Calculated properties

Ti3V3Ir2 in R32
functional: DFT-r2SCAN
density of states within about 0.2 eV of the Fermi energy: 0.829 states/eV per atom

NbIrCuAl in P42/mmc
functional: DFT-PBEsol
cell volume per atom: 14.5 A^3/atom

B2 RhAl in Pm-3m
functional: DFT-r2SCAN
lattice parameter a: 2.978 Å
D_calc: 8.169 g/cm^3
nearest-neighbor distance averaged over all atoms: 2.579 Å
shortest Al nearest-neighbour distance: 2.579 Å
longest Al–neighbour distance in the first coordination sphere: 2.579 Å
experiment: a = 2.986 Å (CsCl type), density 8.1 g/cm³ (X-ray)

Ag2AuSb4 in C2/m, +1% biaxial strain in the (001) plane, other dimensions held
functional: TM
remark: doubtful: a control may not isolate what it is meant to, or may not be quite as described
density of states within about 0.2 eV of the Fermi energy: 0.516 states/eV per atom